Computed values

r2SCAN meta-GGA predicts that Ni3Si2 [Cmcm] has a resistivity × MFP, worst axis of 42.6 ×10⁻¹⁶ Ω m².